Formula  Symmetry  System  Functional  Remark  Result
cubic Ir  Fm3̄m, cubic  freestanding nanowire (growth direction [110], diameter 1.69 nm), 43-atom repeat unit  PBEsol on rescaled r2SCAN geometries  this method missed its lab check on elements' work functions  work function 5.44 eV
cubic Mo  Im3̄m, cubic  freestanding nanowire (growth direction [111], diameter 0.47 nm), 3-atom repeat unit  RPBE on rescaled r2SCAN geometries  this method missed its lab check on elements' work functions; the relaxation wasn't fully converged  work function 3.91 eV
cubic W  Im3̄m, cubic  freestanding nanowire (growth direction [111], diameter 1.65 nm), 37-atom repeat unit  PBEsol on rescaled r2SCAN geometries  this method missed its lab check on elements' work functions  work function 4.70 eV
coherently strained Re on Rh(111)  -  3-layer film  r2SCAN+rVV10  the slab's magnetism may be an artefact  work function 5.39 eV; shortest interfacial bond length to substrate Rh 2.63 Å; Bader partial charge per atom in the first layer 0.20 e; absolute Hirshfeld spin moment per atom of the top layer 0.00 μB; εd − EF (top layer) -0.73 eV